DFT results

| Formula | System | Theory | Remark | Result |
|---|---|---|---|---|
| Ir(cod) adsorbed on Ir(211) | cod: 1,5-cyclooctadiene | optB88-vdW//rev-vdW-DF2 | the same calculation in rev-vdW-DF2 missed its lab check | reaction energy of formation from solid iridium, gaseous CH4 and gaseous H2 5.29 eV |
| Cl-doped amorphous In-Ga-O (one Cl_O, In:Ga = 1:2) | O site originally coordinated by two Ga (1.94, 1.97 Å) and one In (2.19 Å), Fermi level at the CBM, referenced to ½Cl2 and ½O2 | HSE06 (relaxed in HSE06) | a learned potential made the glass; not checked against measurements; one site in one model | defect formation energy, q = +1 1.37 eV |
| adsorbed cyclo[C(C(C)(CH3))CHCHC(C)CHCH] on the Ru(10-11) surface | - | r2SCAN+rVV10//rev-vdW-DF2 | the same calculation in rev-vdW-DF2 missed its lab check | formation energy ΔEf with respect to gaseous CH4 and H2 8.85 eV |
| CHCO adsorbed on Rh(111) precovered with 6.0 O per nm² | 1.01 nm² cell | RPBE//rev-vdW-DF2 | the same calculation in rev-vdW-DF2 missed its lab check on clean surfaces | energy of formation from CH4(g), H2O(g) and H2(g) 3.94 eV; change in adsorption energy relative to the clean surface (positive = weaker binding) 0.68 eV |
| interstitial O2 in an amorphous In–Ga–Zn oxide with atomic ratio In:Ga:Zn = 5:1:6 | at a site beside a void where it rests at charge 0 as a triplet O2 molecule, with O bonded to In at 2.64 Å, and O bonded to Zn at 2.29 Å, Zn at 2.38 Å, Fermi level at the conduction band minimum, against O2 gas | HISS | a learned potential made the glass; not checked against measurements, and a related check on crystals missed; without dispersion; one site in one model | defect formation energy, q = 0 1.41 eV |
| CH3CNHCH3 adsorbed on the Ni/Si-terminated NiSi(111) surface | - | RPBE//rev-vdW-DF2 | the same calculation in rev-vdW-DF2 missed its lab check | energy of formation from CH4(g), NH3(g) and H2(g) 3.12 eV |
| F-doped amorphous In-Zn-O (one F_O, In:Zn = 5:1) | at an O site with original In–O bond lengths of 2.09, 2.10 and 2.16 Å, EF at the CBM, referenced to ½F2 and ½O2 | hybrid DFT (HSE06) | a learned potential made the glass; not checked against measurements; one site in one model; may include the glass's own relaxation; the ion has left its site, so it's more like an interstitial near a neutral vacancy | defect formation energy, q = -1 0.88 eV |
| V_Mo on the bcc Mo(310) surface | bulk-terminated surface | DFT-PBEsol | not checked against measurements | ΔEf (bulk reference) 0.37 eV |
| Ir(CH3NC(CH3)NCH2) surface species on IrAl(110) whose outermost layer consists of Al and Ir atoms | - | RPBE//rev-vdW-DF2 | the same calculation in rev-vdW-DF2 missed its lab check | E_f (vs. Ir(s), CH4(g), NH3(g), H2(g)) 6.83 eV |
| CH3CC on the (110) surface of tungsten | - | rev-vdW-DF2 | this method missed its lab check | formation energy ΔEf with respect to gaseous CH4 and H2 1.12 eV |
| CN on the (0001) surface of cobalt | - | rev-vdW-DF2 | this method missed its lab check | energy of formation from CH4(g), NH3(g) and H2(g) 1.88 eV |
| adsorbed CH3CH on the Ru/Si-terminated (110) surface of CsCl-type RuSi | - | RPBE//rev-vdW-DF2 | the same calculation in rev-vdW-DF2 missed its lab check | formation energy ΔEf with respect to gaseous CH4 and H2 2.68 eV |
| one N atom replacing one O atom in amorphous In-Ga-Zn oxide (In:Ga:Zn atomic ratio 3:1:1) | oxygen position formerly bound to gallium (2.00 Å) and indium (2.19, 2.32, 2.34 Å), electron chemical potential at the CBM, atomic references ½N2 and ½O2 | hybrid DFT (HSE06) | a learned potential made the glass; not checked against measurements, and a related check on crystals missed; one site in one model | defect formation energy, q = +1 5.70 eV; defect formation energy, q = -1 4.14 eV |
| CF3C(O)CC(O)CFO on the (111) surface of copper | - | RPBE//rev-vdW-DF2 | the same calculation in rev-vdW-DF2 missed its lab check | formation energy (gas-phase reference states: H2O, CH4, HF, H2) 12.71 eV |
| Co(Me-amd) adsorbed on Al/Co-terminated CoAl(110) | Me-amd: N,N'-dimethylacetamidinate | RPBE//rev-vdW-DF2 | the same calculation in rev-vdW-DF2 missed its lab check | E_f (vs. Co(s), CH4(g), NH3(g), H2(g)) 5.98 eV |
| chlorine interstitial in melt-quenched amorphous InGaZnO4 (270 K/ps) | at a site where it rests at charge -1 as a chloride ion, with Cl bonded to Zn at 2.47 Å, Zn at 2.52 Å, Ga at 2.53 Å, Fermi level at the conduction band minimum, against ½Cl2 | DD-PBE0 | a learned potential made the glass; not checked against measurements; one site in one model | defect formation energy, q = -1 -0.95 eV |